Computed values

Q: What does PET-OMat-S (machine-learned potential) give for IrPt2NiSi4 [#6]?
A: The energy of formation is -0.6 eV per atom.

Task: estimate the PET-OMat-S (machine-learned potential) result for Fe2PtPd [#47].
Answer: energy of formation -0.1 eV per atom

Q: What does PBEsol give for Sr2TiMoO6 [#87]?
A: The energy of formation is -2.9 eV per atom.

Q: What does PBE give for Ti2CuZnSi4 [#115] (remark: doubtful: it includes the strain energy of another functional's geometry)?
A: The energy of formation is -0.4 eV per atom.

Q: What does revTPSS give for In2Al3Sb5 [#160] (remark: doubtful: it includes the strain energy of another functional's geometry)?
A: The energy of formation is -0.1 eV per atom.

Q: What does PBEsol give for Pd4Co2Si3 [#38] (FM spin arrangement)?
A: The energy of formation is -0.6 eV per atom.

Q: What does PBEsol give for Fe4GaAlB4 [#65]?
A: The energy of formation is -0.4 eV per atom.

Q: What does LDA give for RuCo [#65]?
A: The energy of formation is 0.4 eV per atom.

Q: What does PW91 give for h-BN (remark: doubtful: it includes the strain energy of another functional's geometry)?
A: The energy of formation is -1.3 eV per atom.
Measurements on it find a formation enthalpy of -60.2 kcal/mol, or -1.31 eV/atom (hexagonal, 298 K, fluorine combustion calorimetry).

Q: What does LDA give for AgCrSe2 [#166] (remark: doubtful: it includes the strain energy of another functional's geometry)?
A: The energy of formation is -0.1 eV per atom.

Task: estimate the PW91 result for TiWRh4 [#216] (remark: doubtful: it includes the strain energy of another functional's geometry).
Answer: energy of formation 0.0 eV per atom

Task: estimate the r²SCAN result for L11 NiCu [#166].
Answer: energy of formation 0.0 eV per atom

Q: What does SevenNet-0 (machine-learned potential) give for SnSe [#216] (remark: doubtful: it includes the strain energy of another functional's geometry)?
A: The energy of formation is -0.3 eV per atom.
As measured, SnSe (Pnma) has a formation enthalpy of -21.7 kcal/mol, or -0.471 eV/atom (298 K, hot-zone calorimetry).

Task: estimate the r2SCAN+rVV10 result for Sc2Ga2AlN5 [#160] (remark: doubtful: it includes the strain energy of another functional's geometry).
Answer: energy of formation -1.3 eV per atom

Task: estimate the PBE result for LuV4Sn2 [#58].
Answer: energy of formation 0.0 eV per atom

Q: What does LDA give for Ge4SSe3 [Pm] (remark: doubtful: it includes the strain energy of another functional's geometry)?
A: The energy of formation is -0.2 eV per atom.

Task: estimate the PBEsol result for In3Ag5Se4 [#8].
Answer: energy of formation -0.1 eV per atom

Q: What does SevenNet-l3i5 (machine-learned potential) give for Ni2Al5 [#194]?
A: The energy of formation is -0.5 eV per atom.

Q: What does LDA give for IrSbS [#31]?
A: The energy of formation is -0.6 eV per atom.

Q: What does r²SCAN give for RuNiGe2 [#26]?
A: The energy of formation is -0.3 eV per atom.

Q: What does PBE give for InAl2BN4 [#156]?
A: The energy of formation is -0.6 eV per atom.

Q: What does PBEsol give for MgHg2Zn2S5 [#44]?
A: The energy of formation is -0.7 eV per atom.

Task: estimate the PET-OMAD-S (machine-learned potential) result for HfRu3AlN3 [#187].
Answer: energy of formation -0.3 eV per atom

Task: estimate the PBEsol result for Si2CGe [P-4m2].
Answer: energy of formation 0.3 eV per atom

Q: What does PBE give for LiAgGeO3 [#25]?
A: The energy of formation is -1.3 eV per atom.

Task: estimate the SevenNet-l3i5 (machine-learned potential) result for Ba2BiPbS6 [#12].
Answer: energy of formation -0.9 eV per atom

Task: estimate the MACE-MPA-0 (machine-learned potential) result for TiTa2Ge2Si4 [#5].
Answer: energy of formation -0.4 eV per atom

Task: estimate the MACE-MPA-0 (machine-learned potential) result for SrGeSe3 [#155].
Answer: energy of formation -0.7 eV per atom

Task: estimate the PBE result for ZrFe4Al8 [I4/mmm].
Answer: energy of formation -0.4 eV per atom

Q: What does LDA give for Sn3MoS2Se6 [P3m1] (remark: doubtful: it includes the strain energy of another functional's geometry)?
A: The energy of formation is -0.2 eV per atom.

Task: estimate the PBE result for Ti3W9Al4 [#5].
Answer: energy of formation -0.1 eV per atom

Task: estimate the r²SCAN result for TiRuO3 [#9].
Answer: energy of formation -2.3 eV per atom